First-principles data

PET-OMat-S (machine-learned potential) run on Ta₂Mn₂NbNi (space group C2/m) finished: energy of mixing from Ta2Nb3Ni and Ta2Mn3Ni in the R-3m structure = 23.05 meV/atom